compound	space group	system	theory	result
SrTaN2	P21/m	-	r2SCAN+rVV10	shear modulus μ 56 GPa; tensile modulus 146 GPa
Zr2NaO2	#166	-	DFT-r2SCAN	compression modulus 114 GPa
Ca3Zn2Ta2SiO12	I41/acd	-	DFT-r2SCAN	ρ 5.68 g/cm^3; decomposition energy (negative if stable) -4 meV per atom; cohesive energy 6.17 eV/atom
NiCo4Ge	#12	-	DFT-r2SCAN	maximum magnetic moment on an individual atom 2.05 Bohr magnetons; magnetization 1.29 T; magnitude of the spin polarisation of the Fermi-level density of states 56 %; min(E_non-FM) − EFM 19.8 meV per magnetic atom
Tl5Pd19	#47	-	DFT-r2SCAN	compression modulus 154 GPa
ThSiS4	#141	-	DFT-r2SCAN	ρ 4.32 g/cm^3; decomposition energy (negative if stable) 48 meV per atom; cohesive energy 5.23 eV/atom
HfBa2Se2S2	#139	-	DFT-HSE06	calculated min. direct gap 1.37 eV; calculated E_gap with SO coupling 1.24 eV
Zr2MgO5	#15	-	DFT-r2SCAN	ρ 4.99 g/cm^3; decomposition energy (negative if stable) 89 meV per atom; cohesive energy 6.87 eV/atom
TaCo2K3N4	#2	-	DFT-PBEsol	compression modulus 41 GPa
Cr2AuB2	I-4m2	-	DFT-r2SCAN	total magnetic moment per atom 0.0 Bohr magnetons per atom
Al2Ru (0001)	#180	-	DFT-r2SCAN	vacuum work function 4.6 eV
orthorhombic yttrium orthoaluminate	-	hydrogen interstitial defect	the study of a defect (r2SCAN, against HSE06's band edges)	defect formation energy at mid-gap under the most favorable growth conditions 2.49 eV